Calculated properties

Formula  Symmetry  Functional  Result
SnGeTeSe  Pm  rev-vdW-DF2  mean distance from Se to its 3 nearest neighbours 2.716 Å; mean distance from Te to its 3 nearest neighbours 2.904 Å
Bi4Sb4S6Te5Se  Pm  PBE+D3(BJ)  mean distance from Se to its 3 nearest neighbours 2.856 Å; mean distance from Te to its 3 nearest neighbours 3.098 Å
La4O2Se3S  Pmc21  DFT-PBEsol  mean distance from Se to its 3 nearest neighbours 2.985 Å
Hf2ZrSTe3Se2  Cm  r2SCAN+D3(BJ)  mean distance from Se to its 3 nearest neighbours 2.674 Å; mean distance from Te to its 3 nearest neighbours 2.884 Å
Hf2Sn2S3TeSe4  Pm  r2SCAN+D3(BJ)  mean distance from Se to its 3 nearest neighbours 2.689 Å; mean distance from Te to its 3 nearest neighbours 2.912 Å
In6Te4SeS  Cm  PBE+D3(BJ)  mean distance from Se to its 3 nearest neighbours 2.747 Å; mean distance from Te to its 3 nearest neighbours 2.888 Å
Bi4Sb4S6Te3Se3  Pm  PBE+D3(BJ)  mean distance from Se to its 3 nearest neighbours 2.959 Å; mean distance from Te to its 3 nearest neighbours 3.061 Å